Computed values

According to PET-MAD-S 1.6 (machine-learned potential), tetragonal Ga2BiSb (P-4m2) (P-4m2 atomic arrangement with 67% mixed pairs) has an energy relative to the P-4m2 order with 17% unlike pairs of 3.615 meV/atom.